Computed values

pristine monoclinic ZrO₂(-111), surface Zr atom (bonded to 6 O, and to C of the adsorbate; 0.7 Å below the adsorbate-free surface's top heavy atom; one of 2 alike) beside the adsorbed product of the step ZnEt* → Zn* + Et* (earlier: ZnEt2 dissociates at its bond to Et), θ = 0.75 nm⁻² by r²SCAN on r²SCAN+rVV10 geometries (remark: the product may have lower forms) → Bader atomic charge q(Zr) in the electronic ground state 2.56 e, Bader charge of Zr with the core hole (hole charge included) 2.54 e, full span of initial-state Zr 3d5/2 XPS shifts within the set of like atoms (highest − lowest) 0.25 eV